{"formula": "amorphous Si3N4 with 4.3 NH2 and 4.3 NH per nm²", "case": "RuO4 adsorbed on a full inhibitor layer of butylamine (bound by BuNH2 → C4H11N*; 1.7 per nm²), less one molecule per cell,, 1.16 nm² cell", "xc": "r2SCAN+rVV10", "remark": "a better pose may have been missed; one patch of a glass that a learned potential made; the adsorbed precursor is ionized, so this holds only at about one per cell; the slab has a lower form", "shortest distance from the molecule's O to the surface's H [Å]": 2.02, "height of the precursor's Ru above the undisturbed layer's top heavy atom [Å]": -1.9, "net Bader charge of the adsorbed molecule [e]": -0.43}
{"formula": "amorphous SiO2 film surface with an areal OH density of 4.1/nm²", "case": "W(CO)6 adsorbed, 1.45 nm² cell", "xc": "r2SCAN+rVV10", "remark": "one patch of a glass that a learned potential made; the slab has a lower form", "shortest distance from the molecule's O to the surface's H [Å]": 1.90, "net Bader charge of the adsorbed molecule [e]": 0.00}